Crystal; Space group; Case; Theory; Result; experiment
Ca24Mg7ZnO32; Fmmm; -; r2SCAN0; calculated bandgap 6.76 eV; -
ZnAl2GeN4; I-42m; neutral V(N); r2SCAN meta-GGA; ΔM_tot per vacancy 1 μB; -
ScZrGe4; Amm2; -; r2SCAN meta-GGA; magnetic moment 0.00 Bohr magnetons per atom; -
La2Ir2Si; C2/c; B(i); r2SCAN meta-GGA; "single-atom boron binding energy in the host 0.18 eV; relaxation volume of one B interstitial 22.7 Å^3; net cell magnetic moment change ΔM for one added B atom 0.00 μB"; -
Zr6O2N; Pnnm; (011) surface plane; r2SCAN meta-GGA; work function Φ 3.01 eV; -
BiAsSe3; Pnma; -; HSE06 hybrid DFT; "calculated min. direct gap 1.56 eV; calculated band gap in the presence of spin-orbit coupling 1.10 eV"; -
realgar (arsenic monosulfide); -; -; HSE06 hybrid DFT; calculated bandgap 2.54 eV; band gap = 2.5 eV (realgar)
sphalerite (zinc monosulfide); -; -; the study of doping limits (r2SCAN, against HSE06's band edges); "n-type Fermi-level pinning position below the conduction band edge 0.12 eV; p-type Fermi-level pinning energy above the valence-band maximum -0.36 eV"; -